Compound  System  Method  Remark  Result
Si-Si oxidation step for Si in HF/H₂O₂/H2O solution (cluster model: SiHF₂-SiH₃)  extra explicit H2O: 3, etchant: 1 M and preassociated, oxidation: multistep  LC-ωPBE-D3(BJ)/SMD//B3LYP-D4  this method missed its lab check; the change with temperature is unreliable  log10 of the Eyring rate per bond in s⁻¹ (80 °C, 1 mol/L of preassociated etchant) 0.4
In_Al point defect close to the interface of amorphous Al₂O₃ on amorphous In₃GaZn₂O₈  a-Al₂O₃ side, 0.3 Å from interface 1, site with 4 O nearest neighbors  HSE06  one site in one model; a charge may be bound only by the small cell; this method missed its lab check  isotropic O-17 hyperfine coupling of the atom with the most spin (charge state +1) -52.2 MHz